Computed values

DFT (r2SCAN) gives monoclinic MgNiIr₅CdB₂ (P2/m, No. 10) an E_f of -0.26 eV/atom.
hybrid DFT (HSE06) predicts that CuAu-ordered Ga2SbAs (P-4m2) has a theoretical minimum vertical gap between the valence and conduction bands of 0.66 eV and a theoretical energy gap including spin-orbit interaction of 0.46 eV. In the lab, GaAs0.5Sb0.5 (alloy, F-43m) shows a band gap of 0.81 eV.
DFT (r2SCAN) predicts that rhombohedral TlRh₂O₄ (R3̄m, No. 166) (nonmagnetic calculation) has a theoretical band-gap energy of 0.00 eV.
DFT (r2SCAN) gives the (110) surface of Cu7BeGe (Cm) a surface energy per unit area of 1.44 J/m^2.
r²SCAN+rVV10 predicts that monoclinic Ge₃W₂MoO₁₂ (C2/m, No. 12) has an average volume per atom of 10.1 Å3/atom.
DFT (r2SCAN) gives tetragonal LiAlO₂ (I4₁/amd, No. 141) a shear modulus of 142 GPa and a Young's modulus of 335 GPa.
r²SCAN+U+rVV10 gives LiCa2Mg12Ni4AlO20 (P-1) an effective hole mass mh* along the direction of smallest mass of 0.99 m_e, an effective hole mass mh* along the direction of largest mass of 37.71 m_e, an abs(Ev↑ − Ev↓) of 0.03 eV and a VB1–VB2 splitting at the VBM of 0.20 eV.
hybrid DFT (HSE06) gives trigonal HfAl₄C₄ (P3̄m1, No. 164) a theoretical minimum vertical gap between the valence and conduction bands of 1.35 eV and a theoretical energy gap including spin-orbit interaction of 0.45 eV.
DFT (r2SCAN) predicts that orthorhombic BaCu₁₁Al₂ (Ibam, No. 72) has an incompressibility of 106 GPa.
r²SCAN+rVV10 gives monoclinic CaHg₂Cd₂O₄(OH)Cl (001) (C2/m, No. 12) a semilocal ionization energy of 8.54 eV and a semilocal electron affinity χ = E_vac − EC of 7.46 eV.
DFT (r2SCAN) predicts that hexagonal BaCuH (101̄5) (P6₃/mmc, No. 194) has a vacuum work function of 2.16 eV.
r²SCAN+rVV10 gives tetragonal In₂SnTe (102) (I4̄2d, No. 122) a surface energy per unit area of 0.52 J/m^2.
DFT (r2SCAN) gives orthorhombic CsMgAlH₆ (Imma, No. 74) a shear modulus of 27 GPa and a Young's modulus of 65 GPa.
DFT (r2SCAN) predicts that Nb7C6 (C2/m) has a shear modulus of 171 GPa and a Young's modulus of 420 GPa.
DFT (r2SCAN) gives triclinic LiGdAg₃Ir₃(SO₄)₈ (P1̄, No. 2) a calculated density of 5.04 g/cc, a decomposition energy ΔEd (compound minus competing phases) of 26 meV/atom and a cohesive energy of 4.47 eV/atom.
hybrid DFT (HSE06) gives monoclinic Zn₁₀PdO₁₂ (C2/m, No. 12) a theoretical band-gap energy of 2.97 eV.
DFT (LDA) gives trigonal Hf₃AlC₂ (P3̄m1, No. 164) an E_f of -0.84 eV/atom.
hybrid DFT (HSE06) gives H2Si2C2O (P-3m1) a theoretical band-gap energy of 4.76 eV.
DFT (r2SCAN) gives hexagonal TaNbC₂ (P6₃/mmc, No. 194) a theoretical band-gap energy of 0.00 eV.
DFT-PBEsol gives hexagonal Li₂B₃C₃ (P6₃/mcm, No. 193) an average volume per atom of 8.4 Å3/atom.
DFT (r2SCAN) gives monoclinic Dy₁₅H₄O₁₅F₁₁ (Cm, No. 8) a shear modulus of 74 GPa and a Young's modulus of 189 GPa.
vdW-DF-cx gives trigonal GeSb₄Se₇ (P3̄m1, No. 164) a magnetic moment per atom of 0.00 μB/atom.
DFT (r2SCAN) predicts that orthorhombic Mn₂CoGa (011) (Imm2, No. 44) has a surface energy per unit area of 1.97 J/m^2.
DFT (r2SCAN) predicts that orthorhombic UBC (P2₁2₁2₁, No. 19) has an average volume per atom of 12.8 Å3/atom.